Calculated properties

DFT-PBE run on MgY2Te4 (space group P-6m2) (remark: doubtful) finished: static k value = 14.3
HSE06@PBE run on WTe2, sheet, +3% uniaxial strain along a shortest lattice vector, other dimensions held finished: ionization potential (IP) = 4.81 eV
HSE06@PBE run on SrSnO2 (space group P4mm) finished: computed energy band gap = 1.60 eV
MS2 run on Mg10AlAs (space group Amm2), -2.4% [010] uniaxial strain finished: computed energy band gap = 0.00 eV
DFT-PBE run on FeNiB2 (space group Pmc21), uniaxial strain ∥ [100]: -2.25%, transverse dimensions constant (remark: doubtful) finished: average DOS within approximately ±0.2 eV of the Fermi level = 0.337 states/eV per atom
DFT (LDA) run on Pb2LaNbO6 (space group Pmm2) finished: volumetric mass density = 7.492 g/cm3, mean distance to the closest neighbouring atom = 2.068 angstrom, a-axis lattice constant = 3.932 angstrom, b-axis length = 7.875 angstrom, cell length c = 5.312 angstrom, mean distance d_avg of the 5 nearest atoms from the La site = 2.292 angstrom
PET-OMat-S (machine-learned potential) run on lithium aluminum selenide (space group R-3m) finished: bulk modulus = 48 GPa
B3LYP run on HfO2 (space group Pca21) finished: computed energy band gap = 6.46 eV; vs experiment: HfO2 (monoclinic, P21/c): band gap 6.0 eV (approximate)
MACE-MPA-0 (machine-learned potential) run on BiRuO3 (space group R3m) finished: bulk modulus = 117 GPa
DFT-PBE run on TaNbO5 (space group P21/m), -1.2% [010] uniaxial strain finished: me* = 0.72 mₑ
DFT-PBE run on InGa2As3 (space group Imm2), uniaxial strain ∥ [001]: +4.5%, transverse dimensions constant finished: strain energy per atom = 13.78 meV per atom, applied uniaxial stress (σ > 0 for tension) = 3.758 GPa
GLLB-SC run on Cd3Be3S5Se (space group P3m1), +2% [0001] uniaxial strain finished: harmonic mean of the directional hole effective masses = 0.656 mₑ
DFT-PBE run on LaYSc2O6 (space group I-42m) finished: mean atomic volume = 13.0 Å³ per atom
DFT-PBEsol run on InGa2PSb2 (space group I-4m2) finished: ΔEf = -0.10 eV atom⁻¹
DFT-PBEsol run on Al7PAs5Sb (space group R3m) finished: mean atomic volume = 23.4 Å³ per atom
DFT-PBEsol run on La2Y2Si3 (space group P-6m2) finished: a-axis lattice constant = 4.719 angstrom, cell length c = 11.05 angstrom, volumetric mass density = 4.207 g/cm3, mean distance to the closest neighbouring atom = 2.755 angstrom